Simulation summary

a-SiO$_{2}$ surface, OH coverage 4.1 nm⁻², etch step (*O)3SiF + H(g) → (*O)2SiF• + *OH (H• breaking the Si-O back bond, from the O side), initial bond lengths at one Si site: Si–F 1.58 Å, Si–O 1.60, 1.61, 1.63 Å, cell area 1.45 nm² by r2SCAN+rVV10 (remark: one patch of a glass that a learned potential made; one site of one small amorphous model; the reference surface relaxed to a lower form; the surface is metastable, as it has a lower form) → length of the newly formed O-H bond in the product 0.97 Å